First-principles data

Within r2SCAN+rVV10 on rev-vdW-DF2 geometries, an ordered monolayer of the amine C4H11N (R-NH2 → RNH2*, R = butyl) on clean Al(111) (grafting density 4.15 molecules/nm², 2 per simulation cell) (remark: not checked against measurements) is found to have a work function of the unfunctionalized surface of 4.15 eV.